Na2CrCl4 (P21/c) | r²SCAN+U | net magnetization: 0.00 μ_B/atom
KLiNp2Br8 (P-1) | r²SCAN+U | net magnetization: 0.67 μ_B/atom
Fe$_{2}$ZnC (R3m) | r²SCAN | net magnetization: 0.78 μ_B/atom
Y6CoSn2 (Imm2) | r²SCAN | net magnetization: 0.24 μ_B/atom